DFT results

SrYb(CN2)Cl2 (Cm) by r2SCAN shifted to the HSE06 gap+SOC -> calculated absorption onset relative to the band gap 0.21 eV, threshold energy for direct absorption of 10 per micrometer 2.90 eV, α_dir(589 nm) 0.00 per μm, limiting efficiency of a 0.5-micrometre-thick solar cell based on the direct absorption spectrum 8.3 %